Calculated properties

When CMgY2 (space group P63/mmc) is calculated with DFT (r2SCAN), the nearest neighbours (Y–C) is 2.47 Å and the nearest neighbours (Mg–Mg) is 3.58 Å.
We ran DFT (r2SCAN) on AgLaZn3 (space group Cmcm) and found that its nearest neighbours (Zn–Zn) is 2.54 Å, its nearest neighbours (Ag–Zn) is 2.60 Å and its nearest neighbours (La–Zn) is 3.22 Å.
We ran r2SCAN+rVV10 on Bi3S8Tl3U (space group R-3m) and found that its nearest neighbours (U–S) is 2.73 Å, its nearest neighbours (Bi–S) is 2.83 Å and its nearest neighbours (Tl–S) is 3.17 Å.
When AgAsSe2 (space group P4mm) is calculated with DFT (r2SCAN), the nearest neighbours (As–Se) is 2.34 Å and the nearest neighbours (Ag–Se) is 2.66 Å.
When TlRa2Cu2CmO7 (space group Pmm2) is calculated with r2SCAN+U, the nearest neighbours (Cu–O) is 1.96 Å, the nearest neighbours (Tl–O) is 2.11 Å, the nearest neighbours (Cm–O) is 2.46 Å and the nearest neighbours (Ra–O) is 2.71 Å.
We ran r2SCAN+U on CdF6MoTl (space group P-31c) and found that its nearest neighbours (Mo–F) is 2.07 Å, its nearest neighbours (Cd–F) is 2.25 Å and its nearest neighbours (Tl–F) is 2.78 Å.
When I8MgNa3Rb3 (space group R-3m) is calculated with r2SCAN+rVV10, the nearest neighbours (Mg–I) is 2.98 Å, the nearest neighbours (Na–I) is 3.20 Å and the nearest neighbours (Rb–I) is 3.59 Å.
When Al4LaNi (space group Pmma) is calculated with DFT (r2SCAN), the nearest neighbours (Ni–Al) is 2.30 Å and the nearest neighbours (La–Ni) is 3.12 Å.
When Sc2Te4V (space group Cm) is calculated with r2SCAN+rVV10, the nearest neighbours (V–Te) is 2.81 Å and the nearest neighbours (Sc–Te) is 2.83 Å.
When Co2Ga7Zn3 (space group C2/c) is calculated with DFT (r2SCAN), the nearest neighbours (Co–Ga) is 2.36 Å and the nearest neighbours (Co–Zn) is 2.44 Å.
When Ca5Cu2O12Rh2 (space group P1) is calculated with DFT (r2SCAN), the nearest neighbours (Cu–O) is 1.83 Å, the nearest neighbours (Rh–O) is 1.92 Å and the nearest neighbours (Ca–O) is 2.27 Å.
When F6MnNaSc (space group P42nm) is calculated with r2SCAN+U, the nearest neighbours (Sc–F) is 2.02 Å, the nearest neighbours (Mn–F) is 2.11 Å and the nearest neighbours (Na–F) is 2.22 Å.
When N6Nd3Pr2Pu (space group C2/m) is calculated with DFT (r2SCAN), the nearest neighbours (Pu–N) is 2.46 Å, the nearest neighbours (Nd–N) is 2.53 Å and the nearest neighbours (Pr–N) is 2.59 Å.
When C2H8CaN8O6 (space group C2/c) is calculated with r2SCAN+rVV10, the nearest neighbours (O–H) is 0.97 Å, the nearest neighbours (O–N) is 1.30 Å, the nearest neighbours (N–N) is 1.31 Å, the nearest neighbours (C–N) is 1.34 Å and the nearest neighbours (Ca–O) is 2.35 Å.
We ran r2SCAN+rVV10 on EuNa2Sb2Zn (space group Pmc21) and found that its nearest neighbours (Zn–Sb) is 2.74 Å, its nearest neighbours (Na–Sb) is 3.06 Å and its nearest neighbours (Eu–Sb) is 3.23 Å.
When CaF8Zn3 (space group Cm) is calculated with DFT (r2SCAN), the nearest neighbours (Zn–F) is 1.96 Å and the nearest neighbours (Ca–F) is 2.23 Å.
When GaPY2 (space group Cmcm) is calculated with DFT (r2SCAN), the nearest neighbours (Ga–Ga) is 2.57 Å and the nearest neighbours (Y–P) is 2.73 Å.
We ran r2SCAN+rVV10 on O5Te2Tl2 (space group P21/c) and found that its nearest neighbours (Te–O) is 1.88 Å and its nearest neighbours (Tl–O) is 2.54 Å.
We ran r2SCAN+rVV10 on Cl4INNd2Sm2 (space group C2/m) and found that its nearest neighbours (Nd–N) is 2.43 Å, its nearest neighbours (Sm–N) is 2.51 Å, its nearest neighbours (Sm–Cl) is 2.79 Å and its nearest neighbours (Sm–I) is 3.21 Å.
We ran DFT (r2SCAN) on La4Sn5Si2 (space group P2/m) and found that its nearest neighbours (Si–Si) is 2.38 Å, its nearest neighbours (Sn–Si) is 2.71 Å, its nearest neighbours (Sn–Sn) is 2.99 Å and its nearest neighbours (La–Si) is 3.28 Å.
We ran DFT (r2SCAN) on CoPdRh (space group I4mm) and found that its nearest neighbours (Co–Rh) is 2.54 Å and its nearest neighbours (Co–Pd) is 2.64 Å.
When As3Ni4PY2 (space group P-4m2) is calculated with DFT (r2SCAN), the nearest neighbours (Ni–As) is 2.30 Å, the nearest neighbours (Ni–P) is 2.30 Å and the nearest neighbours (Y–As) is 3.06 Å.
When MgAmSi2O6 (space group C2/c) is calculated with DFT (r2SCAN), the nearest neighbours (Si–O) is 1.60 Å, the nearest neighbours (Mg–O) is 2.07 Å and the nearest neighbours (Am–O) is 2.52 Å.
We ran DFT (r2SCAN) on MgPt3Si4Y2 (space group P-4m2) and found that its nearest neighbours (Pt–Si) is 2.39 Å, its nearest neighbours (Mg–Si) is 2.57 Å and its nearest neighbours (Y–Si) is 3.12 Å.
When AgCl2F4Pd (space group P-1) is calculated with DFT (r2SCAN), the nearest neighbours (Pd–F) is 1.93 Å, the nearest neighbours (Ag–F) is 2.23 Å and the nearest neighbours (Pd–Cl) is 2.31 Å.
We ran r2SCAN+rVV10 on I6InNa5 (space group C2/m) and found that its nearest neighbours (Na–I) is 3.12 Å and its nearest neighbours (In–I) is 3.38 Å.
When CuSn2Ti (space group P4/nmm) is calculated with DFT (r2SCAN), the nearest neighbours (Cu–Sn) is 2.60 Å, the nearest neighbours (Sn–Sn) is 2.88 Å and the nearest neighbours (Ti–Sn) is 2.95 Å.
We ran DFT (r2SCAN) on ordered Ba1.5Sr3.5Ga2 (space group C2/m) and found that its nearest neighbours (Sr–Ga) is 3.24 Å and its nearest neighbours (Ba–Ga) is 3.68 Å.
When AgMg4Pt2 (space group R-3m) is calculated with DFT (r2SCAN), the nearest neighbours (Mg–Pt) is 2.66 Å and the nearest neighbours (Mg–Ag) is 2.80 Å.
When C2RhSTi4 (space group P-6m2) is calculated with DFT (r2SCAN), the nearest neighbours (Ti–C) is 2.14 Å, the nearest neighbours (Ti–S) is 2.48 Å and the nearest neighbours (Ti–Rh) is 2.67 Å.
We ran DFT (r2SCAN) on HfMn3P2 (space group C2/m) and found that its nearest neighbours (Mn–P) is 2.21 Å and its nearest neighbours (Hf–P) is 2.71 Å.
We ran DFT (r2SCAN) on Rb3Ac2PuO6 (space group C2/m) and found that its nearest neighbours (Pu–O) is 2.41 Å, its nearest neighbours (Ac–O) is 2.54 Å and its nearest neighbours (Rb–O) is 2.95 Å.